DFT results

With r2SCAN+rVV10, we obtain for hexagonal La2O3(0001) with 3.3 HCl nm⁻² adsorbed on the initially clean surface (1.20 nm² slab cell) (remark: a rebuilt layer, which a real surface needn't reach) a vacuum-referenced VBM of the slab's upper half of -6.33 eV and a lowest empty level of the top half of the slab, measured from vacuum of -2.23 eV.

With r2SCAN+rVV10, we obtain for 4H-polytype SiC(000-1) with a single H on each top C atom, after it has adsorbed 2.0 H per nm² (0.98 nm² slab cell) (remark: a rebuilt layer, which a real surface needn't reach; on the hexagonally stacked one of this polytype's two terraces; this method missed its lab check on level shifts) a vacuum-referenced VBM of the slab's upper half of -4.34 eV and a lowest empty level of the top half of the slab, measured from vacuum of -1.41 eV.

Calculations on monolayer F-terminated Si(111) (one F per top Si atom) after uptake of a further 6.9 F atoms per nm² (1.15 nm² slab cell) with HSE06//r2SCAN+rVV10 (remark: a rebuilt layer, which a real surface needn't reach; r2SCAN+rVV10 missed its lab check on level shifts) yield a vacuum-referenced VBM of the slab's upper half of -7.32 eV and a lowest empty level of the top half of the slab, measured from vacuum of -5.39 eV.

Calculations on initially bare tetragonal SrTiO3(001), TiO2-ended, after replacing 0.8 O per nm² by 2 Cl each (1.21 nm² cell) with r2SCAN+rVV10 yield a vacuum-referenced VBM of the slab's upper half of -6.60 eV and a lowest empty level of the top half of the slab, measured from vacuum of -4.60 eV.